{"compound": "S", "space_group": "P3221, No. 154", "method": "rev-vdW-DF2", "reciprocal of the direction-averaged inverse hole effective mass [mₑ]": 1.530}
{"compound": "GeSi2O6", "space_group": "C222, No. 21", "method": "revPBE", "remark": "doubtful", "reciprocal of the direction-averaged inverse hole effective mass [mₑ]": 3.177}
{"compound": "H4AsF", "space_group": "P63mc, No. 186", "method": "PBE", "remark": "doubtful", "reciprocal of the direction-averaged inverse hole effective mass [mₑ]": 4.268}
{"compound": "Hf2Zr3O10", "space_group": "R-3m", "method": "PBEsol", "reciprocal of the direction-averaged inverse hole effective mass [mₑ]": 0.705}
{"compound": "In2Ga4P5As", "space_group": "Cm, No. 8", "system": "-2.4% axial strain in the [100] direction", "method": "PBEsol", "reciprocal of the direction-averaged inverse hole effective mass [mₑ]": 0.205, "strain energy [meV/atom]": 4.733, "uniaxial stress (+ tensile, − compressive) [GPa]": -2.736}
{"compound": "InTaCl8", "space_group": "P2, No. 3", "method": "revPBE", "remark": "doubtful", "reciprocal of the direction-averaged inverse hole effective mass [mₑ]": 3.845}
{"compound": "Pb2SbCl", "space_group": "P3m1, No. 156", "method": "PBEsol", "reciprocal of the direction-averaged inverse hole effective mass [mₑ]": 0.953, "C11 [GPa]": 41.20, "C12 [GPa]": 20.11, "C13 [GPa]": 21.09, "C33 [GPa]": 32.52}
{"compound": "ScPS2Te2", "space_group": "C2, No. 5", "method": "PBE+D3(BJ)", "reciprocal of the direction-averaged inverse hole effective mass [mₑ]": 0.818}
{"compound": "Ag4FCl3", "space_group": "P4/mmm, No. 123", "system": "ε_biax = +1% in the (110) plane, all other strains zero", "method": "PBE+D3(BJ)", "reciprocal of the direction-averaged inverse hole effective mass [mₑ]": 0.689}
{"compound": "Ruddlesden-Popper Sr2ZrO4", "system": "at 12 GPa", "method": "MS2", "reciprocal of the direction-averaged inverse hole effective mass [mₑ]": 1.450}
{"compound": "Zn6S5Se", "space_group": "P3m1", "system": "-1% biaxial strain in the (0001) plane", "method": "PBEsol", "reciprocal of the direction-averaged inverse hole effective mass [mₑ]": 0.401, "strain energy [meV/atom]": 2.470, "average in-plane stress (tensile positive) [GPa]": -1.590}
{"compound": "ScGaAl4N6", "space_group": "Cm, No. 8", "method": "LAK", "remark": "doubtful", "reciprocal of the direction-averaged inverse hole effective mass [mₑ]": 0.922}
{"compound": "ordered Mg0.5Cd0.5ZnSiO4", "space_group": "C2, No. 5", "system": "ε_biax = -1.5% in the (010) plane, all other strains zero", "method": "PBEsol", "remark": "doubtful", "reciprocal of the direction-averaged inverse hole effective mass [mₑ]": 2.591}
{"compound": "InCu7O4", "space_group": "P2/m", "system": "+1.5% uniaxial strain along [001]", "method": "PBE", "remark": "doubtful: the gap is so narrow that the bands may be inverted", "reciprocal of the direction-averaged inverse hole effective mass [mₑ]": 0.954}
{"compound": "Hf2SiN4", "space_group": "I-42d, No. 122", "system": "+2.4% (001) biaxial strain", "method": "PBE", "reciprocal of the direction-averaged inverse hole effective mass [mₑ]": 0.980, "average in-plane stress (tensile positive) [GPa]": 8.369}
{"compound": "ScIn3Al2N6", "space_group": "P3m1, No. 156", "method": "PBEsol", "reciprocal of the direction-averaged inverse hole effective mass [mₑ]": 0.550}
{"compound": "InI", "system": "sheet, -0.5% uniaxial strain in its plane, at right angles to a shortest lattice vector", "method": "GLLB-SC", "remark": "doubtful", "reciprocal of the direction-averaged inverse hole effective mass [mₑ]": 0.426}
{"compound": "ordered PbSe0.125Te0.875", "space_group": "C2/m, No. 12", "system": "-1.6% axial strain in the [010] direction", "method": "LDA", "reciprocal of the direction-averaged inverse hole effective mass [mₑ]": 0.072, "strain energy [meV/atom]": 1.466, "uniaxial stress (+ tensile, − compressive) [GPa]": -0.933}
{"compound": "Pb2ScNbO6", "space_group": "P4/mmm, No. 123", "method": "PBE", "remark": "doubtful", "reciprocal of the direction-averaged inverse hole effective mass [mₑ]": 0.495}
{"compound": "high quartz (SiO2)", "method": "MS2", "remark": "doubtful", "reciprocal of the direction-averaged inverse hole effective mass [mₑ]": 2.776}
{"compound": "Zn5SSe4", "space_group": "R3m", "system": "+1% biaxial strain in the (0001) plane", "method": "PBEsol", "reciprocal of the direction-averaged inverse hole effective mass [mₑ]": 0.245, "strain energy [meV/atom]": 1.336}
{"compound": "cubic CaZrO3", "space_group": "Pm-3m, No. 221", "method": "r²SCAN", "remark": "doubtful", "reciprocal of the direction-averaged inverse hole effective mass [mₑ]": 1.290}
{"compound": "spinel CdAl2O4", "system": "uniaxially strained by +1.6% along [001], zero transverse strain", "method": "LDA", "remark": "doubtful", "reciprocal of the direction-averaged inverse hole effective mass [mₑ]": 0.964}
{"compound": "ZrPtS4", "space_group": "P2/c, No. 13", "system": "at 2 GPa", "method": "PBE+D3(BJ)", "reciprocal of the direction-averaged inverse hole effective mass [mₑ]": 0.607}
{"compound": "Ca2Mg4AsBi3", "space_group": "Cm, No. 8", "system": "+1.2% axial strain in the [001] direction", "method": "SCAN", "reciprocal of the direction-averaged inverse hole effective mass [mₑ]": 0.123}
{"compound": "SnGeSTe", "space_group": "R3m", "method": "LDA (VWN)", "reciprocal of the direction-averaged inverse hole effective mass [mₑ]": 0.164}
{"compound": "ordered W0.5Mo0.5Se2", "space_group": "P-6m2, No. 187", "system": "+2% (0001) biaxial strain", "method": "GFN1-xTB (tight binding)", "remark": "doubtful: it relaxed to a cell whose proportions differ from the given one's by over 8%", "reciprocal of the direction-averaged inverse hole effective mass [mₑ]": 0.600, "strain energy [meV/atom]": 8.307, "average in-plane stress (tensile positive) [GPa]": 3.321}
{"compound": "YGaAl2N4", "space_group": "C2/m, No. 12", "method": "r²SCAN", "remark": "doubtful", "reciprocal of the direction-averaged inverse hole effective mass [mₑ]": 0.484}
{"compound": "ScNbO4", "space_group": "Cmmm", "method": "PBE", "reciprocal of the direction-averaged inverse hole effective mass [mₑ]": 2.143}
{"compound": "SnTi3S8", "space_group": "P-4, No. 81", "system": "cell parameters taken from SnTi3Se8", "method": "r²SCAN", "remark": "doubtful", "reciprocal of the direction-averaged inverse hole effective mass [mₑ]": 1.804}
{"compound": "ordered Cd0.5Mg0.5SnO3", "space_group": "R3, No. 146", "system": "+2.4% (11-20) biaxial strain", "method": "PBE", "remark": "doubtful", "reciprocal of the direction-averaged inverse hole effective mass [mₑ]": 2.294}
{"compound": "KScBr4", "space_group": "Cmmm, No. 65", "method": "PBE", "reciprocal of the direction-averaged inverse hole effective mass [mₑ]": 2.679}